Simulation summary

formula	space group	functional	result
AuCuMgPd	Pmmm, #47	DFT (PBEsol)	formation enthalpy -0.45 eV atom⁻¹
AlGa<sub>3</sub>Se<sub>6</sub>	P1, #1	PET-OMAD-S (machine-learned potential)	average volume per atom 24.5 Å^3/atom